Computed values

Formula	Space group	Case	Functional	Remark	Result
fluorite calcium fluoride	-	Ruᵢ	r²SCAN	-	Bader charge of the Ru atom in charge state +4 2.02 e; Bader charge of the Ru atom in charge state +3 1.70 e; Bader charge of the Ru atom in charge state +2 1.29 e; Bader charge of the Ru atom in charge state +1 0.81 e; Bader charge of the Ru atom in charge state 0 0.26 e; Bader charge of the Ru atom in charge state -2 -0.89 e
bare W(110)	-	O atom (in CO; bonded to C) of reacted CoCp(CO)2 (split into C6H5CoO (on W) and CO (on W)), coverage 0.88 per nm²	r2SCAN ΔSCF on r2SCAN+rVV10 geometries	its lab check passed, but had no case like this; other products may be lower	O 1s BE (vs. E_F, one-point calibration to experiment) 531.12 eV
indium phosphide	F4̄3m	coherent twin interface on the (111) plane, rotation twin, n = 2×10²⁰ cm⁻³	HSE06 on r2SCAN geometries	not checked against measurements; the cell has little or no gap	planar fault energy 9.2 mJ/m²
wurtzite zinc oxide	P6₃mc	F_{O}, 1×10²⁰ cm⁻³ of defects in the +1 charge state, neglecting phonon-carrier scattering	r2SCAN + T-matrix and Boltzmann transport	this method missed its lab check on dopants that give free carriers; the defect's scattering is probably a little low; the longest shear waves are probably too slow	avg. phonon-defect relaxation rate 1/τ_def (f = 0.5 THz) 0.0070 ns⁻¹; avg. phonon-defect relaxation rate 1/τ_def (f = 1 THz) 0.11 ns⁻¹
interstitial H in amorphous In-Zn-O with an In/Zn atomic ratio of 1/3	-	153-atom model no. 1	HSE06 (relaxed in HSE06) + transition-state theory with r2SCAN prefactors	a learned potential made the glass; the activation energy is too high, to judge by measurements	log10(D [cm²/s]) (q = +1, T = 100 °C) -16.7; log10(D [cm²/s]) (q = +1, T = 200 °C) -13.4; log10(D [cm²/s]) (q = +1, T = 300 °C) -11.3; log10(D [cm²/s]) (q = +1, T = 400 °C) -9.9
Al3Nb	I4/mmm	randomly placed Nb vacancies, D022 structure, 12.0 per 100 lattice sites, or 48% of the Nb sites	r2SCAN on PBEsol geometries	a cell changed shape, which a film might not allow	DOS at E_F 0.34 states/(eV atom)
bromellite (beryllium oxide)	-	B_{Be}, off-centre B configuration, q = -1, n_def = 1 × 10^20 cm^-3, phonon–electron scattering omitted, directional avg.	r2SCAN + T-matrix and Boltzmann transport	this method missed its lab check on dopants that give free carriers; the defect's scattering is probably a little low	κ_L reduction at 300 K 62 %; extra thermal resistivity at T = 300 K 4.6 m K/kW
fluorosilicate glass (SiOF) with 7% F (modelled as Si36F8O68)	-	reaction Si-F + HBr → Si-Br + HF of one molecule with one Si-F bond, at one 1.58 Å bond picked as typical, with the attacked Si bonded to F at 1.58, O at 1.60, O at 1.62 and O at 1.62 Å, and the leaving F to 1 Si, at the transition state	r2SCAN+rVV10	the glass is a bond-switching model	q_Bader(attacked Si) 3.17 e; AIM charge on the departing fluorine atom -0.79 e; Bader effective charge of the Br atom originating from the molecule -0.52 e; Bader charge of the transferred hydrogen 0.57 e
alpha-quartz silica	P3₂21	Au_{Si}, charge +1, spin 1, about C1 symmetry, nucleus: O with 2 Si at 1.60 to 1.62 Å, 4.21 Å from the atom with the most spin	PBEsol on HSE06 geometries	-	Fermi contact hyperfine coupling a_iso of ¹⁷O -0.32 MHz; b(¹⁷O) in A∥ = a + 2b -4.18 MHz; ¹⁷O NQCC -4.46 MHz; site spin magnetisation (Voronoi-cell integration) 0.050 electrons
Zn interstitial in a-Al₂SiO₅	-	q = +2 e, averaged over the simulation cells	PBEsol on r2SCAN geometries	not checked against measurements; a learned potential made the glass	effective migration barrier over 10 Å, measured from the lowest site 2.12 eV
(404̄3) boundary between twin-related grains of WC-type MoP	-	-	r2SCAN + Landauer transport	this method missed its lab check on pure metals' clean boundaries	RA product 2.11 fΩ m²; average reflection probability R 58.3 %; Landauer conductance per unit area 0.2759 ×10¹⁵ S/m²
aluminum (111) surface, bare before adsorption, with 14.5 × 10¹⁴ O atoms/cm² adsorbed	-	removal of one surface atom as Al(g), periodic surface cell, 0.83 nm² in area	r2SCAN+rVV10	not checked against measurements; an upper bound	ΔE_rem (minimum over sites found, any ligands supplied by the surface) 6.51 eV
amorphous InGaZnO₄	-	O atom (of a hydroxyl; neighbours Zn at 1.95 Å (which has 4 O), In at 2.11 Å (6 O), In at 2.41 Å (6 O); H at 0.979 Å; 0.98 Å from the defect) at interstitial H (charge +1; as a hydroxyl; nearest metals Zn at 2.3 Å, Zn at 2.5 Å, In at 2.5 Å, In at 2.6 Å and In at 2.8 Å)	HSE06 on r2SCAN geometries	such values missed their lab check; a learned potential made the glass	oxygen-17 quadrupolar coupling C_Q -4.89 MHz; η (EFG) 0.32
clean Ir(111)	-	surface Ir atom (bonded to H and 9 Ir; level with the adsorbate-free surface's top heavy atom; one of 4 alike) beside reacted GeH4 (split into GeH (on Ir) and 3 × H (on Ir)), adsorbed at a surface density of 0.98 × 10¹⁴ per cm²	r2SCAN on r2SCAN+rVV10 geometries	other products may be lower	atoms-in-molecules (AIM) charge on Ir in the ground state -0.03 e; atoms-in-molecules (AIM) charge on Ir with the core vacancy present and its charge counted -0.18 e
gas-phase dissociative electron attachment e⁻ + Rh(iPr-amd)(CO) → Rh(CO) + iPr-amd⁻	-	iPr-amd: N,N'-diisopropylacetamidinato	PBE0-D3(BJ)//ωB97X-D3(BJ)	not checked against measurements	reaction threshold energy from thermochemistry at 0 K 1.44 eV
H interstitial in amorphous In-Ga-Zn-O (In:Ga:Zn = 1:1:2)	-	charge +1, hydroxyl O bonded to Ga at 1.97 Å and Zn at 2.10 and 2.21 Å, next O at 2.25 Å from H	r²SCAN	a learned potential made the glass; this method's wavenumbers just missed their lab check	ν_O-H (harmonic) 3670 cm^-1; O-H bond length 0.971 Å; q_Bader(H) 0.56 e
gas-phase dissociative ionization e⁻ + Sn(allyl)Me3 → SnMe3 + allyl⁺ + 2 e⁻	-	-	ωB97M-V//ωB97X-D3(BJ)	not checked against measurements	reaction threshold energy from thermochemistry at 0 K 10.35 eV
Pt(MeCp)Me3 adsorbed on fluorinated monoclinic HfO2(001), with 7.6 bridging F per nm²	-	molecular adsorption, coverage 0.95 nm⁻²	r2SCAN+rVV10	one of several forms of this termination; the surface is metastable, as it has a lower form	length of the shortest adsorbate-to-surface C-Hf bond 2.68 Å; largest-magnitude change in Pt-C bond length on adsorption (signed) 0.039 Å; largest adsorption-induced change in C-C bond length 0.022 Å
β1-NiZn	-	monocrystalline, zero surface specularity, mean over crystallographic orientations	r2SCAN + a Boltzmann size-effect model	not checked against measurements; its bulk resistivity comes from a calculation that missed its lab check	resistivity at 295 K for a film thickness of 5 nm 14.4 micro-ohm cm; resistivity at 295 K for a film thickness of 10 nm 9.56 micro-ohm cm; resistivity at 295 K for a film thickness of 20 nm 6.89 micro-ohm cm; resistivity at 295 K for a film thickness of 50 nm 5.15 micro-ohm cm
wurtzite gallium nitride	P6₃mc	nearest-neighbor V_{Ga}–As_{N} pair, total magnetic moment 1 μB for q = 0 and 0 μB for q = -1	HISS	the same atoms are lower as another defect; it has rearranged away from the named sites; one charge is never the lowest (negative U); such values missed their lab check	Franck–Condon energy E_FC in final charge state 0, from the ground-state geometry of initial charge state -1 1.61 eV; Franck–Condon energy E_FC in final charge state -1, from the ground-state geometry of initial charge state 0 1.38 eV
clean Cu(111)	-	reaction Ru(dmbd)(CO)3 → Ru(dmbd)(CO)2* + CO* (Ru(dmbd)(CO)3 = tricarbonyl(2,3-dimethylbutadiene)ruthenium) at a full inhibitor layer of butylphosphonic acid (bound by BuPO3H2 → PC4H10O3* + ½ H2; 5.4 per nm²), 1.48 nm² slab cell, gas phase at 10 Pa	transition-state theory on r2SCAN+rVV10	not checked against measurements; a surface atom is drawn up, over an unknown barrier; from a constrained structure, not a true saddle; the final products' energy is unknown; the inhibitors move aside, over an unknown barrier; with estimated vibrations	log10 of the net rate per site in s⁻¹ at 150 °C, ignoring competing reactions -49.8; log10 of the net rate per site in s⁻¹ at 250 °C, ignoring competing reactions -41.0; log10 of the net rate per site in s⁻¹ at 350 °C, ignoring competing reactions -34.9
diamond cubic silicon	Fd3̄m	nearest-neighbor Nᵢ–C_{Si} pair, charge +1, Cs symmetry, local vibrational mode: the 2nd highest of 5	r²SCAN	-	harmonic ¹⁴N → ¹⁵N isotope shift for the defect N atom -19.9 cm^-1
gaseous B(SH)	-	name: (sulfanyl)boron	binary-encounter-Bethe (BEB) theory on Hartree-Fock orbitals with an ωB97M-V threshold	not checked against measurements	ionization rate constant K_iz for Maxwellian electrons at T_e = 2 eV 2.8e-16 m³/s; ionization rate constant K_iz for Maxwellian electrons at T_e = 3 eV 2e-15 m³/s; ionization rate constant K_iz for Maxwellian electrons at T_e = 5 eV 1.1e-14 m³/s; ionization rate constant K_iz for Maxwellian electrons at T_e = 10 eV 5e-14 m³/s
the (22-41)[1-100] symmetric tilt grain boundary in hcp Re	-	-	r²SCAN	this method missed its lab check; a lower structure may exist	GB energy 1.656 J m-2; excess volume per area, ΔV/A 0.21 Å